{"compound": "D019 Fe₃Ga", "space_group": "P6₃/mmc", "system": "120° magnetic order", "method": "HSE06 hybrid DFT", "electronic DOS in a window of about ±0.2 eV centered on the Fermi energy [states/eV per atom]": 0.303, "highest spin moment of any atom [μB]": 2.811, "expt.": "Fe3Ga (Fm-3m): ordered moment 2.18 μB (for Fe, 298 K, site D)"}
{"compound": "ZnCl₂", "space_group": "R3̄m", "method": "rev-vdW-DF2", "Voigt–Reuss–Hill shear modulus [GPa]": 13.39, "aggregate Young's modulus Y (VRH) [GPa]": 34.63, "elastic modulus C11 [GPa]": 77.25, "elastic modulus C12 [GPa]": 30.61, "elastic modulus C13 [GPa]": 10.23}
{"compound": "HfTiRuNi", "space_group": "P4mm", "method": "PET-OMat-S (machine-learned potential)", "average volume per atom [Å³ per atom]": 15.3}
{"compound": "Rb₂AgNiF₆", "space_group": "Fm3̄m", "method": "PBEsol+SOC", "calculated bandgap [eV]": 0.00}
{"compound": "LaSc3O6", "space_group": "Imm2", "system": "+1% biaxial strain in the (010) plane", "method": "r2SCAN meta-GGA", "hole effective mass (harmonic mean over directions) [m_e]": 1.151, "E_strain [meV atom⁻¹]": 2.411, "average in-plane normal stress (+ tensile, − compressive) [GPa]": 3.311}
{"compound": "CoAg2Cu", "space_group": "P4/mmm", "method": "BEEF-vdW", "elastic modulus C33 [GPa]": 123.7, "elastic modulus C44 [GPa]": 56.66, "highest spin moment of any atom [μB]": 1.839, "Poisson's ratio (Voigt–Reuss–Hill average)": 0.337, "longitudinal sound velocity v_l (polycrystalline) [km/s]": 4.049, "polycrystalline shear wave velocity [km/s]": 2.009}
{"compound": "TlGaSSe", "space_group": "P3m1", "method": "DFT-LDA", "average volume per atom [Å³ per atom]": 24.7}
{"compound": "ZnSc2Zr", "space_group": "P4/mmm", "method": "SevenNet-l3i5 (machine-learned potential)", "average volume per atom [Å³ per atom]": 21.8}
{"compound": "Rh₃Au", "space_group": "Cmmm", "method": "DFT-LDA", "formation energy [eV atom⁻¹]": 0.20}
{"compound": "RuAg₇", "space_group": "I4/mmm", "method": "DFT (PBEsol)", "electronic DOS in a window of about ±0.4 eV centered on the Fermi energy [states/eV per atom]": 0.703, "Voigt–Reuss–Hill shear modulus [GPa]": 35.70, "aggregate Young's modulus Y (VRH) [GPa]": 98.17, "highest Gamma-point phonon wavenumber of the calculated cell [1/cm]": 194.4, "highest spin moment of any atom [μB]": 0.849, "Poisson's ratio (Voigt–Reuss–Hill average)": 0.375}
{"compound": "Sc₄ZrCd₅", "space_group": "P4/mmm", "method": "PET-OMAD-S (machine-learned potential)", "formation energy [eV atom⁻¹]": -0.29}
{"compound": "SrTiNiAs₂", "space_group": "I4̄m2", "method": "MACE-MPA-0 (machine-learned potential)", "lowest ω_opt(Γ) (< 0 if imaginary) [1/cm]": 83.46}